Computed values

DFT (LDA) run on FePd₂ [#62] finished: density of electronic states g(E) within roughly 0.4 eV on either side of the Fermi level = 0.882 states/eV per atom, spin polarization near EF = -58.69 %, maximum local spin moment = 3.126 μ_B
DFT (r2SCAN) run on MnPd₄Cu [#2] finished: density of electronic states g(E) within roughly 0.4 eV on either side of the Fermi level = 0.683 states/eV per atom, maximum local spin moment = 4.222 μ_B
DFT (r2SCAN) run on YSi₃ [#139] finished: density of electronic states g(E) within roughly 0.4 eV on either side of the Fermi level = 0.342 states/eV per atom, Voigt–Reuss–Hill shear modulus = 51.76 GPa, VRH-averaged elastic modulus E = 130.8 GPa, C11 = 150.2 GPa, C12 = 60.60 GPa, C13 = 58.16 GPa
TPSS run on TaW₂Mo₅ [#131] finished: density of electronic states g(E) within roughly 0.4 eV on either side of the Fermi level = 0.491 states/eV per atom, configurational energy (I4/mmm ordering taken as zero) = -0.091 meV atom⁻¹